First-principles data

Compound & Symmetry & Case & Theory & Remark & Result \\
\hline
Ag1 Au1(010) slab & Pmmn, No. 59 & film thickness 10.1 Å & DFT-PBEsol & - & surface energy 1.13 J/m2 \\
Hf3 O8 Zr1 & Amm2, No. 38 & V$_\text{Hf}$[0] center (site 1 of 2), cell size N$_{atoms}$ = 24 & DFT (LDA) & doubtful: the moment doesn't fit the electron count, so bands are partly filled on this k-mesh & net spin moment of the cell 2.171 μB; largest spin moment on one atom 0.519 μB \\
cubic RbMgF$_3$ & - & V$_\text{Mg}$[0] center, vs. pure elements, 40 atoms/cell & DFT-r2SCAN & - & formation energy 13.80 eV \\
Ga1 Zr2(101) slab & I4/mcm, No. 140 & film thickness 8.4 Å & DFT-r2SCAN & - & density of states within about 0.2 eV of the Fermi level 0.972 states/eV per atom \\